Calculated properties

## 4H-SiC [P63mc], Cl on C's site next to N on C's site, 4H polytype, charge -1, spin 1/2, on the hexagonal site of C and the hexagonal site of C, about C1 symmetry, nucleus: Si with 4 C at 1.88 to 1.90 Å, 2.68 Å from the atom with the most spin
HSE06 results
remark: the isotropic part lacks core polarization
smallest-magnitude principal value of the ²⁹Si hyperfine tensor: -16.7 MHz
middle principal silicon-29 HFC value by magnitude: -16.9 MHz
²⁹Si principal hyperfine coupling constant of largest magnitude: -21.4 MHz